Cu$_{2}$O(100) with 5.6×10¹⁴ cm⁻² bridging OH (copper native oxide model), bis(ethylcyclopentadienyl)ruthenium adsorbed on a full inhibitor layer of bis(dimethylamino)dimethylsilane (bound by SiMe2(NMe2)2 + H* → SiC4H12N* + C2H7N; 1.4 per nm²), A = 1.43 nm² per cell by transition-state theory on HSE06-D3(BJ)//r²SCAN+rVV10 (remark: not checked against measurements; with estimated vibrations) -> Arrhenius activation energy of molecular desorption (250 °C) 0.81 eV, log10 of the rate constant of molecular desorption in s⁻¹ (150 °C) 8.5, log10 of the rate constant of molecular desorption in s⁻¹ (250 °C) 10.4, log10 of the rate constant of molecular desorption in s⁻¹ (350 °C) 11.6
c-boron phosphide, point defect Hf$_\text{B}$, q = +1, Hf displaced from the lattice site after relaxation by PBEsol (partly with r²SCAN force constants) + T-matrix (remark: not checked against measurements; from a small supercell, whose images affect the defect strongly) -> resonant phonon-scattering frequency 2.8 THz
CoCp(CO)2 adsorbed on bare C54-TiSi2(001), coverage 0.64 per nm², intact by rev-vdW-DF2 (remark: the thin slab distorts; the surface is metastable, as it has a lower form; at best metastable, as a reacted form is lower in r2SCAN+rVV10; a bond of the surface opens) -> shortest bond from adsorbate C to surface Ti 2.13 Å
rutile titanium dioxide, point defect Mo$_\text{i}$ by r2SCAN meta-GGA (remark: this charge state isn't settled) -> distance from the Mo atom to its nearest neighbour, O (charge +6) 1.77 Å, distance from the Mo atom to its nearest neighbour, O (charge +2) 2.00 Å, distance from the Mo atom to its nearest neighbour, O (charge +1) 2.04 Å, distance from the Mo atom to its nearest neighbour, O (charge 0) 2.05 Å
CH$_{2}$CH(CH$_{2}$)O* + O* → CH$_{2}$CH(CH)O* + OH* on Mo(111) by rev-vdW-DF2 (remark: this method missed its lab check) -> activation barrier from the separately adsorbed reactants 1.30 eV
an adlayer of SiF on Si-terminated Mo3Si(110), 1.35 nm² cell by rev-vdW-DF2 -> work function (0.7 per nm²) 4.97 eV, mean Bader charge per adsorbate (0.7 per nm²) -0.19 e, work function (3.0 per nm²) 5.48 eV, mean Bader charge per adsorbate (3.0 per nm²) -0.14 e, work function (5.9 per nm²) 5.90 eV, mean Bader charge per adsorbate (5.9 per nm²) -0.07 e
H_i in a-In-Ga-Zn-O (In:Ga:Zn = 10:1:1), realization no. 2 of the 177-atom cell, electron chemical potential at the CBM, atomic reference ½H$_{2}$ by HISS (remark: a learned potential made the glass; not checked against measurements) -> formation energy at the most stable site (charge +1) -1.66 eV, formation energy at the most stable site (charge -1, counting only the hydride at -1) 0.13 eV
wurtzite AlN with Ca on 16.7% of the cation sites and Hf on 16.7% of the cation sites, (0001) film at 0% biaxial strain, one quasi-random Al32Ca8Hf8N48 cell by DFT-LDA (remark: not checked against measurements) -> lattice constant a 3.277 Å, lattice constant c 5.083 Å